{"formula": "α-cristobalite SiO₂(101) slab bearing 4.9 single silanols (≡Si-OH) per square nanometer of surface", "case": "band of the O-H stretch of OH bonded to Si (one mode per cell) at the reacting site after the step Si-O-H* + HfCl4 → Si-O-HfCl3* + HCl (earlier: SiCl4 binds at O-H and loses Cl as HCl, then H2O replaces the grafted group's Cl with OH, releasing HCl (three times)), slab model with a cell area of 1.6 nm²", "xc": "GGA-PBEsol", "remark": "the product may have lower forms", "⟨d⟩ of the stretching bonds [Å]": 0.969}